First-principles data

O-site vacancy in 5:1 In:Zn amorphous oxide (cation atomic ratio), site-averaged, E_F at the CBM, relative to ½O₂ | HISS (remark: a learned potential made the glass; not checked against measurements) | formation energy (charge +2): 3.03 eV
a 4-atom Mo cluster on Rh(111), lowest form found, unreacted with the surface | r2SCAN+rVV10 (remark: this method missed its lab check; rests on an intact structure that is metastable against reacting with the surface; the slab's magnetism may be an artefact) | binding energy per atom against isolated adatoms (positive if bound): 0.38 eV | energy to detach one atom as an isolated adatom: 0.52 eV | energy per atom relative to the bulk metal: 1.08 eV | binding energy per atom against free atoms (positive if bound): 4.91 eV | energy to split into adsorbed clusters of 2 and 2 atoms: 1.50 eV
gaseous Ni(EtCp)(OH), name: (ethylcyclopentadienyl)(hydroxo)nickel | ωB97M-V//ωB97X-D3(BJ) (remark: the singlet is spin-contaminated, so the true gap is probably about twice this) | electronic energy of the singlet relative to the triplet: 0.51 eV
aqueous conversion of [Zr(OH)3(H2O)3]⁺ (octahedral, singlet) to [Zr(OH)3(H2O)4]⁺ (pentagonal bipyramidal, singlet), any H2O consumed or released counted as liquid water | ωB97M-V/SMD//B3LYP-D4 with 12 explicit outer waters and a learned potential's vibrations (remark: not checked against measurements; unsure by about 10 kJ/mol) | standard Gibbs energy change at 25 °C: 7.0 kJ/mol
amorphous InGaZnO_x (In/Ga/Zn molar ratio 2/2/1), In atom (bonded to 6 O at 2.07 to 2.31 Å), defect-free, melt-quenched sample 5 | HSE06 on r2SCAN geometries (remark: such values missed their lab check, which had only other elements; a learned potential made the glass) | quadrupole coupling C_Q of ¹¹⁵In: -209 MHz
the gas-phase dissociative electron attachment e⁻ + TiCl4(OH2) → TiCl3(OH2) + Cl⁻ | r2SCAN-D4//ωB97X-D3(BJ) (remark: not checked against measurements) | thermochemical threshold energy at 0 K: 0.09 eV
orthorhombic YAlGe (space group #63), structure optimized with r2SCAN, axes chosen so that b > c > a | LAK + Boltzmann transport with a constant mean free path (remark: not checked against measurements) | transverse orbital magnetoresistance Δρ/ρ (averaged over three axes, with field times mean free path at 100 T nm): 1.6 % | transverse orbital magnetoresistance Δρ/ρ (averaged over three axes, with field times mean free path at 1000 T nm): 39 % | longitudinal orbital magnetoresistance Δρ/ρ (averaged over three axes, with field times mean free path at 100 T nm): 0.57 % | longitudinal orbital magnetoresistance Δρ/ρ (averaged over three axes, with field times mean free path at 1000 T nm): 15 %
TiO₂ (anatase, 16 f.u.) with O partially replaced by 1 N and 1 F, minimum-energy arrangement among those tried, cell and ions relaxed to zero stress, Pmm2, a ≤ b along the undistorted anatase axes | PBEsol on r2SCAN+rVV10 geometries (remark: this method missed its lab check) | optical permittivity along a: 6.82 | optical permittivity along b: 6.79 | optical permittivity along c: 6.30
amorphous InGaZnO_x (In/Ga/Zn molar ratio 10/1/1), O atom (neighbours In at 2.19 Å (which has 6 O), In at 2.20 Å (5 O), In at 2.25 Å (6 O)), defect-free, melt-quenched sample 4 | HSE06 ΔSCF on r2SCAN geometries (remark: not checked against measurements; a learned potential made the glass) | core-level O 1s binding-energy shift (relative to its element's mean in the defect-free film): -0.24 eV
diamond cubic Si (space group #227), vacancy–carbon defect pair (v_Si–C_Si), charge -2, C1 but nearly Cs symmetry, local vibrational mode: the 2nd highest of 2 | PBEsol at r2SCAN's lattice (remark: the ground state's spin is unsure) | harmonic wavenumber (64-site cell, one k-point): 744 cm-1
a-Si₃N₄ surface bearing 4.3 NH₂ groups and 4.3 NH groups per nm², (cyclopentadienyl)tris(dimethylamido)hafnium adsorbed on a full inhibitor layer of hexafluoroacetylacetone (enol) (bound by Hhfac + NH2* → C5HO2F6* + NH3; 1.7 per nm²), simulation cell cross-section 1.16 nm² | rev-vdW-DF2//r2SCAN+rVV10 (remark: not checked against measurements; one patch of a glass that a learned potential made; the slab has a lower form) | molecular adsorption energy (negative if bound): -0.58 eV
(Y_Hf, V_O) defect pair at the 180° domain wall parallel to (010) in the polar orthorhombic Pca2₁ phase of Hf₀.₅Zr₀.₅O₂, Pbca-like wall with tetragonal mode reversed and polar layers in registry, layered cation order along c, q = +1, defect pair at (0, 0, 0) and (-0.25, -0.25, -0.25) in the nonpolar parent cell, 3-fold coordinated O site, one pair per 53 Å² of wall, wall motion with O passing through the cation plane | PBEsol on r2SCAN+rVV10 geometries (remark: not checked against measurements) | barrier for the same area of wall without the defect: 0.729 eV
clean TiN (100) facet, reaction MoO2Cl2 → MoO2Cl* + Cl* at a full inhibitor layer of benzenethiol (bound by PhSH → C6H5S* + ½ H2; 2.8 per nm²), simulation cell cross-section 1.78 nm² | optB88-vdW//r2SCAN+rVV10 (remark: not checked against measurements; the inhibitors move aside, over an unknown barrier) | reaction energy (from the separated reactants to the adsorbed products): -2.38 eV
Ru(0001) with 1 ML of H in fcc sites, C atom (in C6H19N2Si, which has no bond to the surface; bonded to 3 H and Si; C-Si 1.84 Å) of reacted SiMe2(NMe2)2 (turned into C6H19N2Si (with H from the slab, with no bond to the surface)), surface coverage 0.99 nm⁻² | PBEsol ΔSCF on r2SCAN+rVV10 geometries (remark: not checked against measurements; other products may be lower; the hole is probably overscreened in this small cell; a charge-transfer final state, so the main line may lie higher) | core-level C 1s binding-energy shift (relative to C bonded to 3 H and Si in gaseous SiMe2(NMe2)2, after adding the adsorbate-free surface's work function): 0.94 eV
layered hexagonal (held flat) GaN with Zn on 6.25% of the cation sites and compensating vacancies on 2.08% of the N sites, stress-free, one quasi-random Ga45Zn3N47 cell | r2SCAN+rVV10 | effective coordination number of Ga: 3.6 | mean bond length of Ga: 1.946 Å | effective coordination number of Zn: 3.5 | mean bond length of Zn: 1.996 Å | effective coordination number of N: 3.7 | mean bond length of N: 1.947 Å
diamond-cubic Ge (space group Fd-3m), interstitial H, in the lowest form on its migration path | PBEsol (remark: the same calculation in r2SCAN missed its lab check) | lowest principal value of the elastic dipole (positive if it expands the crystal) (charge -1, Fermi level at the valence band top): 1.1 eV | middle principal value of the elastic dipole (positive if it expands the crystal) (charge -1, Fermi level at the valence band top): 1.7 eV | highest principal value of the elastic dipole (positive if it expands the crystal) (charge -1, Fermi level at the valence band top): 1.7 eV